{"compound": "Na2HgS2", "space_group": "Pnnm", "method": "r²SCAN+rVV10", "net magnetic moment μ [μB per atom]": 0.0}